GaGe₂In₂ScTe₆ (C2, No. 5) by LDA (remark: doubtful: the cell and its end members may not have kept one structure) → energy of mixing from InGeGaTe3 and InGeScTe3 in the Imm2 structure -5.036 meV/atom